Simulation summary

[r²SCAN+rVV10] glassy Te₀.₄₃S₀.₃₈Ge₀.₁₉ (remark: a learned potential made the glass; the alloy has partly unmixed): harmonic heat capacity at 500 K = 0.300 kJ/(kg K), harmonic heat capacity at 600 K = 0.302 kJ/(kg K)
[r²SCAN+rVV10] glassy Si₀.₆₉Mg₀.₃₁O₁.₆₉ (remark: a learned potential made the glass): harmonic heat capacity at 500 K = 1.00 kJ/(kg K), harmonic heat capacity at 600 K = 1.06 kJ/(kg K)
[r²SCAN+rVV10] amorphous Sn35In26Ga24Si15 oxide (remark: a learned potential made the glass): harmonic heat capacity at 500 K = 0.500 kJ/(kg K), harmonic heat capacity at 600 K = 0.519 kJ/(kg K)
[r²SCAN+rVV10] glassy Si-C-N (6 at.% C and 5 at.% N, balance Si, 2.272 g/cm3) (remark: a learned potential made the glass): harmonic heat capacity at 500 K = 0.855 kJ/(kg K), harmonic heat capacity at 600 K = 0.880 kJ/(kg K)
[r²SCAN+rVV10] glassy boron aluminum silicon oxynitride (Al/(B+Al+Si) = 0.33, Si/(B+Al+Si) = 0.2, N/(N+O) = 0.45) (remark: a learned potential made the glass): harmonic heat capacity at 500 K = 1.10 kJ/(kg K), harmonic heat capacity at 600 K = 1.18 kJ/(kg K)
[r²SCAN+rVV10] amorphous Ge22In13Se65 (remark: a learned potential made the glass): harmonic heat capacity at 100 K = 0.210 kJ/(kg K), harmonic heat capacity at 150 K = 0.251 kJ/(kg K), harmonic heat capacity at 200 K = 0.271 kJ/(kg K), harmonic heat capacity at 250 K = 0.281 kJ/(kg K), harmonic heat capacity at 300 K = 0.288 kJ/(kg K), harmonic heat capacity at 400 K = 0.294 kJ/(kg K)
[r²SCAN+rVV10] glassy Ti₀.₇₇Hf₀.₂₃Ox (remark: a learned potential made the glass): harmonic heat capacity at 500 K = 0.598 kJ/(kg K), harmonic heat capacity at 600 K = 0.621 kJ/(kg K)
[r²SCAN+rVV10] glassy hafnium lutetium silicon oxynitride (Lu/(Hf+Lu+Si) = 0.39, Si/(Hf+Lu+Si) = 0.11, N/(N+O) = 0.13) (remark: a learned potential made the glass): harmonic heat capacity at 500 K = 0.319 kJ/(kg K), harmonic heat capacity at 600 K = 0.330 kJ/(kg K)